DFT results

reaction IrCp(CO)* → Ir(CO)* + (Cp)* on Ir(211)
functional: harmonic transition-state theory on rev-vdW-DF2
remark: this method missed its lab check on barriers; the barrier may be far too high, as the top wasn't joined to the reactant; no saddle, as the path falls straight to the products
log10 of the backward rate constant in s⁻¹ (300 °C, per site at unit coverages): 5.8

vitreous La2Hf2O7, reaction La-O + H2O → La-OH + H-O of one molecule with one La-O bond, lowest found in a search over such bonds
functional: PBE0-D3(BJ) on r2SCAN+rVV10 geometries
remark: barely checked against measurements; a learned potential made the glass; probably about 0.2 eV too low, to judge by coupled cluster on molecules; the search is unsure in glasses with a metal; the attacked bond doesn't fully break; the energy may include a settling of the glass
transition-state energy (relative to the free gas and the empty glass): -0.91 eV